First-principles data

gaseous RhClBr2, name: dibromochlororhodium | ωB97M-V//ωB97X-D3(BJ) (remark: a ground state's spin is unsure) | ground-state 2S + 1 value 1
unsupported 8-cation-layer (010) slab cleaved from ferroelectric o-ZrO2 (Pca21), polar axis c, with 2 H2O taken up on each face per 27 Å² cell | HSE06 on r2SCAN+rVV10 geometries (remark: the same calculation in r2SCAN+rVV10 missed its lab check) | surface energy per unit area (mean of both faces, relative to the crystal and free H2O at 0 K) -0.06 J/m² | E_ads per H2O on the clean slab (negative if exothermic) -1.508 eV
attack of two HF molecules in water that cleaves the Si–O bond of Si(OSiH3)2F-OSiH3 (a molecular model of SiO2), 3 further explicit waters, etchant at 1 mol/L, its parts already together, associative path | ωB97M-V/C-PCM//B3LYP-D4 (remark: this method missed its lab check) | Gibbs free energy of activation ΔG‡ at 25 °C for the greatest climb from the reactants or any previously reached minimum 75.1 kJ/mol | base-10 logarithm of the per-bond Eyring rate in s⁻¹ at 25 °C and a pre-associated etchant concentration of 1 mol L⁻¹ -0.4
baddeleyite-type HfO2, Ti dopant on a Hf site complexed with a C dopant on an O site, charge +2, at a 3-fold site of O, C1 symmetry | HSE06 at r2SCAN's lattice | average distance between the defect C atom and 2 neighboring O atoms 1.458 angstrom
gas-phase dissociative electron attachment e⁻ + AlH(NEtMe) → AlH + NEtMe⁻ | ωB97M-V//ωB97X-D3(BJ) (remark: not checked against measurements) | thermodynamic threshold (T = 0 K) 1.69 eV
a-In–Ga–Zn–O with cation ratio In:Ga:Zn = 2:3:1, O atom (bonded to 1 In, 1 Ga and 1 Zn; 3.93 Å from the defect) at an O vacancy holding two H (charge +2; as one H on metal and a hydroxyl; the missing O was bonded to 1 In and 2 Ga; nearest metals Ga at 2.0 Å, In at 2.0 Å, Ga at 2.5 Å, Zn at 3.5 Å and Ga at 3.5 Å) | HSE06 on r2SCAN geometries (remark: such values missed their lab check; a learned potential made the glass) | ¹⁷O quadrupolar coupling constant C_Q 6.10 MHz
a-In–Ga–Zn–O with cation ratio In:Ga:Zn = 1:4:1, Ga atom (neighbours O at 1.85, 1.85, 1.88 and 1.88 Å; nearest metal Ga at 3.02 Å; 2.41 Å from the defect) at an O vacancy holding two H (charge +1; as two H on metals; the missing O was bonded to 3 Ga and 1 Zn; nearest metals Ga at 1.8 Å, Ga at 2.0 Å, Ga at 2.4 Å, Zn at 2.5 Å and Ga at 3.5 Å) | LAK on r2SCAN geometries (remark: a learned potential made the glass; the structure isn't a minimum in HSE06; the isotropic part lacks core polarization; this form is never the stable one in HSE06) | ⁶⁹Ga isotropic HFC constant -19.2 MHz | smallest-magnitude ⁶⁹Ga A-tensor principal value -18.6 MHz | ⁶⁹Ga hyperfine principal value (intermediate in magnitude) -19.3 MHz | principal value of A(⁶⁹Ga) with the largest magnitude -19.7 MHz
a-In–Ga–Zn–O with cation ratio In:Ga:Zn = 1:3:6, Ga atom (with a share of the trapped electrons; neighbours O at 1.86, 1.89 and 1.91 Å; nearest metal Ga at 2.50 Å; 1.34 Å from the defect) at an O vacancy (charge 0; the missing O was bonded to 2 Ga and 1 Zn; nearest metals Ga at 1.3 Å, Ga at 1.7 Å, Zn at 2.3 Å, Ga at 3.1 Å and Zn at 3.1 Å) | LAK ΔSCF on r2SCAN geometries (remark: not checked against measurements; a learned potential made the glass) | Ga 2p BE shift vs. mean Ga BE of the defect-free film -0.32 eV
a-InGaZnO4 with OH coverage of 6.9 nm⁻², surface O atom (bonded to Ga and In, and to Zn of the adsorbate; 0.4 Å below the adsorbate-free surface's top heavy atom) beside the adsorbed product of the step O-H* + ZnEt2 → O-ZnEt* + C2H6, coverage 0.86 per nm² | r2SCAN ΔSCF on r2SCAN+rVV10 geometries (remark: its lab check passed, but had no case like this; one small patch, and a learned potential made the glass; the surface is metastable, as it has a lower form; the product may have lower forms) | O 1s core-electron binding energy (CEBE) from the adsorbate-free substrate's vacuum level on a scale anchored to one measured line 535.14 eV | O 1s BE shift from the substrate signal 0.59 eV | initial-state contribution to the O 1s core-level shift relative to the substrate peak 0.25 eV | final-state relaxation term in BE(O 1s) − BE(substrate O 1s) 0.34 eV
GaN capped with SiO2 on its polar surfaces, O atom (bonded to 1 H at 0.97 Å and 2 Si at 1.78 Å; 1.9 Å from the defect's centre; 2.8 Å into the amorphous SiO2 from the interface at the Ga face (0001) of GaN) at a Ga dangling bond (backed by three N) with added H (charge +2; 1.1 Å into the amorphous SiO2 from the interface at the Ga face (0001) of GaN) in a stack | PBEsol ΔSCF on HSE06 geometries (remark: atoms' shifts narrowly missed their lab check; one small model of the interface; the passivant doesn't stay bonded at the defect; a bond of the stack has broken; the defect has rebonded away from its first site) | change in the same atom's O 1s binding energy on introducing the defect 4.23 eV | O 1s ΔBE, initial-state part (with defect minus without, same atom) 3.90 eV | final-state component of the O 1s CLS vs. the same atom in the defect-free cell 0.33 eV
C [Fd-3m], in tension along [210], other stresses relaxed | DFT-r2SCAN | true tensile stress at 1% strain 11.3 GPa | true tensile stress at 2.5% strain 27.2 GPa | true tensile stress at 5% strain 51.2 GPa | true tensile stress at 7.5% strain 71.8 GPa | true tensile stress at 10% strain 89.1 GPa | true tensile stress at 12.5% strain 103.1 GPa
HfO2 on Ga-terminated GaAs(001), Ga atom (bonded to 4 As at 2.44 to 2.48 Å; 6.2 Å into the GaAs from the interface) in a stack | r2SCAN ΔSCF on HSE06 geometries (remark: atoms' shifts narrowly missed their lab check; one small model of the interface) | Ga 2p XPS peak shift toward higher binding energy from the average position inside the GaAs 0.01 eV
gas-phase ion-pair formation e⁻ + GeCl2(NEt2) → GeCl(NEt2)⁺ + Cl⁻ + e⁻ | PBE0-D3(BJ)//ωB97X-D3(BJ) (remark: not checked against measurements) | thermodynamic threshold (T = 0 K) 6.58 eV
hexagonal GeO2, interstitial H atom, charge 0, spin 1/2, about C1 symmetry | PBEsol on HSE06 geometries (remark: this charge is never the stable one) | summed spin population Σρ(Ge) 0.46 electrons | summed spin population Σρ(H) 0.02 electrons | summed spin population Σρ(O) 0.52 electrons
Ir [Fm-3m], P trapped at a vacancy, P next to 12 Ir, including the vacancy's formation, P taken from P2 gas | RPBE on rescaled r2SCAN geometries (remark: not checked against measurements) | dissolution energy neglecting zero-point vibrations 0.47 eV | ZPE-corrected solution energy (ZPE from r2SCAN) 0.48 eV
gaseous AlCl3(SMe2), name: trichloro(dimethyl sulfide)aluminium | CCSD(T)//ωB97X-D3(BJ) (remark: not checked against measurements) | vertical ionization potential 10.85 eV | adiabatic IP (cation fragments into a weakly bound complex) 9.54 eV | adiabatic electron affinity (optimised anion fragmented but still loosely held together) 1.18 eV | E(neutral) − E(anion) at the optimised anion geometry (weakly bound fragments) 4.98 eV